(10-10) Be1 Os3 Si2 Zr3 surface [P-62m, No. 189] by r²SCAN => surface energy 2.74 J/m2
(10-10) ordered CrTe0.5Se0.5 surface [P-6m2, No. 187] by r²SCAN => surface energy 0.51 J/m2
(021) Co1 Zr3 surface [Cmcm, No. 63] by r²SCAN => surface energy 1.85 J/m2
FeCo3Ni2 [P-62m], (0001) surface by r²SCAN => surface energy 2.18 J/m2